First-principles data

[PBEsol] Cr23C6 [Fm-3m, No. 225], chlorine substitutional on carbon, 1 in 6: energy of substitution = 3.02 eV
[r2SCAN] tetragonal copper cadmium germanium selenide, magnesium substitutional on germanium, 1 in 5: energy of substitution = -1.26 eV
[HSE06] NaCoF3 [Cmcm], Cl substituting for F (site 1 of 2), 1 in 18 (remark: doubtful: the run may have ended in a false, metastable or unconverged electronic or spin state): energy of substitution = 2.70 eV
[PET-OMAD-S (machine-learned potential)] SrCaAuSi3 [Fmmm, No. 69], antimony substitutional on silicon (site 1 of 2), 1 in 12: energy of substitution = 0.46 eV
[r2SCAN] ZrPdSi [Pnma, No. 62], cadmium substitutional on palladium, 1 in 8: energy of substitution = 2.31 eV
[r2SCAN] SrLaGa2 [P-1, No. 2], germanium substitutional on gallium (8-fold site), 1 in 16: energy of substitution = -0.67 eV
[PBEsol] CaAu6Ge2 [P4/mmm], Pd substituting for Au (12-fold site), 1 in 24 (remark: doubtful): energy of substitution = -0.17 eV
[PBEsol] Ga7AlP6As2 [Cmm2, No. 35], silicon substitutional on arsenic, 1 in 4: energy of substitution = 1.36 eV
[r2SCAN] CaGe2O5 [P-1, No. 2], tungsten substitutional on germanium (site 2 of 3), 1 in 12: energy of substitution = 0.08 eV
[LDA] Cs3LaI6 [P42/m], Rb substituting for Cs (next to 2 Cs and 8 I), 1 in 12 (remark: doubtful: it includes the strain energy of another functional's geometry): energy of substitution = 0.22 eV
[PET-OMat-S (machine-learned potential)] TiIr2RhAl4 [R-3m, No. 166], germanium substitutional on aluminum (8-fold site), 1 in 16 (remark: not the ground state): energy of substitution = 0.57 eV
[r2SCAN] RbGaPH [P3m1, No. 156], cesium substitutional on rubidium, 1 in 9: energy of substitution = 0.11 eV
[PET-OMAD-S (machine-learned potential)] PtTe [R-3m], P substituting for Pt, 1 in 14 (remark: doubtful: it includes the strain energy of another functional's geometry): energy of substitution = 0.32 eV
[LDA] cesium hexachloroniobate(V) [R-3m, No. 166], tin substitutional on niobium, 1 in 4 (remark: doubtful: it includes the strain energy of another functional's geometry): energy of substitution = 3.47 eV
[r2SCAN] Nb3In [Pm-3n], Zn substituting for Nb, 1 in 24: energy of substitution = -0.02 eV
[OFR2] In3Te4 [P-43m, No. 215], lead substitutional on indium, 1 in 12: energy of substitution = -0.14 eV